## Ta2AlC MAX phase (P63/mmc), Sc substituting for Ta, 1 in 16
DFT-PBEsol results
N(E) within ~0.4 eV of E_F: 0.302 states/eV per atom

## Au2CuTe4 (C2/m, no. 12)
optB88-vdW results
N(E) within ~0.4 eV of E_F: 0.499 states/eV per atom

## BiPtRaO6 (P312, no. 149), v_O⁰ center, 27-atom cell
N12 results
N(E) within ~0.4 eV of E_F: 0.553 states/eV per atom

## ZnTi4 (Fmmm, no. 69)
BEEF-vdW results
N(E) within ~0.4 eV of E_F: 1.283 states/eV per atom

## SnSc4N2S (P-6m2, no. 187)
HISS results
N(E) within ~0.4 eV of E_F: 0.283 states/eV per atom

## CoTlF6 (R-3, no. 148), Ir_Co center, 1 in 4
DFT-PBEsol results
N(E) within ~0.4 eV of E_F: 0.491 states/eV per atom
spin polarisation near the Fermi level: -81.85 %
net spin magnetisation per cell: 12 μB
largest on-site spin moment: 2.933 μB

## nickel cobalt sulfide (I41/amd, no. 141), Fe_Ni center, 1 in 4
MS0 results
N(E) within ~0.4 eV of E_F: 0.554 states/eV per atom

## NiPd3Si4 (Pm, no. 6), v_Si⁰ center (site 3 of 4), 32-atom cell
DFT-HSE06 results
N(E) within ~0.4 eV of E_F: 0.188 states/eV per atom

## ZnNiY2 (Fm-3m, no. 225)
WC results
N(E) within ~0.4 eV of E_F: 0.686 states/eV per atom

## NbTi5C6 (P2/m), neutral Nb-on-Ti antisite (site 2 of 3), 24-atom cell
DFT (LDA) results
N(E) within ~0.4 eV of E_F: 0.258 states/eV per atom

## PtIrBaS6 (P312, no. 149)
OFR2 results
N(E) within ~0.4 eV of E_F: 0.811 states/eV per atom

## Co3ZrB2 (R-3m, no. 166)
DFT-r2SCAN results
N(E) within ~0.4 eV of E_F: 0.497 states/eV per atom

## α-copper(II) orthovanadate
DFT-PBEsol results
N(E) within ~0.4 eV of E_F: 0.319 states/eV per atom
spin polarisation near the Fermi level: -37.26 %
largest on-site spin moment: 0.505 μB

## WTiTaZrC4 (Cm, no. 8)
TPSS results
N(E) within ~0.4 eV of E_F: 0.348 states/eV per atom

## CuRh4Fe3 (P4/mmm, no. 123)
DFT-r2SCAN results
N(E) within ~0.4 eV of E_F: 0.552 states/eV per atom
spin polarisation near the Fermi level: -27.45 %
largest on-site spin moment: 3.460 μB

## BaIrNiAs2 (I-4m2)
DFT (LDA) results
N(E) within ~0.4 eV of E_F: 0.829 states/eV per atom

## LaRhGa3 (I4mm)
r²SCAN+D3(BJ)-ATM results
N(E) within ~0.4 eV of E_F: 0.532 states/eV per atom

## Hf2Ge (I4/mcm, no. 140), Sb_Ge center, 1 in 8
AM05 results
N(E) within ~0.4 eV of E_F: 0.433 states/eV per atom

## Ti3ZrN (Pm-3m, no. 221), v_Zr⁰ center, 35-atom cell
DFT-r2SCAN results
N(E) within ~0.4 eV of E_F: 0.926 states/eV per atom

## AlIrLu (P-62m, no. 189)
r²SCAN+SOC results
N(E) within ~0.4 eV of E_F: 0.575 states/eV per atom

## WRu4Al3 (I4/mmm)
SOGGA results
N(E) within ~0.4 eV of E_F: 0.386 states/eV per atom

## palladium monotelluride (R-3m, no. 166), Se_Te center, 1 in 14
SOGGA results
N(E) within ~0.4 eV of E_F: 0.510 states/eV per atom

## copper(I) hexafluoroantimonate (R-3, no. 148), Sb_Cu⁰ center, 32-atom cell
EV93 results
N(E) within ~0.4 eV of E_F: 0.153 states/eV per atom
net spin magnetisation per cell: 3.257 μB
largest on-site spin moment: 0.692 μB

## NbSiSe (P4/nmm, no. 129), Zn_Si center, 1 in 8
r²SCAN+D3(BJ)-ATM results
N(E) within ~0.4 eV of E_F: 0.385 states/eV per atom

## silver(II) sulfate (P-1, no. 2), P_S center, 1 in 6
DFT-PBEsol results
N(E) within ~0.4 eV of E_F: 0.300 states/eV per atom

## BiSn2Cu3 (P63/mmc, no. 194)
DFT-HSE06 results
N(E) within ~0.4 eV of E_F: 0.346 states/eV per atom

## CoIr2Ru (I-4m2, no. 119), Pt_Ru center, 20% Pt
OFR2 results
N(E) within ~0.4 eV of E_F: 1.250 states/eV per atom

## Mo3VTe8 (Pmm2), neutral Te vacancy (site 3 of 4), 24-atom cell
rVV10 results
N(E) within ~0.4 eV of E_F: 0.419 states/eV per atom
spin polarisation near the Fermi level: 0.59 %
net spin magnetisation per cell: 0.837 μB
largest on-site spin moment: 1.058 μB

## NiNbSi (Imma, no. 74), v_Ni⁰ center, 36-atom cell
DFT (LDA) results
N(E) within ~0.4 eV of E_F: 0.694 states/eV per atom

## SnGe8Si (R3m, no. 160), C_Ge center (site 4 of 8), 1 in 24
DFT-HSE06 results
N(E) within ~0.4 eV of E_F: 0.038 states/eV per atom

## Zn6Cu4PdNi (I4/mmm, no. 139)
DFT-r2SCAN results
N(E) within ~0.4 eV of E_F: 0.320 states/eV per atom

## La2Ga2Sn (P4/mbm)
DFT (LDA) results
N(E) within ~0.4 eV of E_F: 0.592 states/eV per atom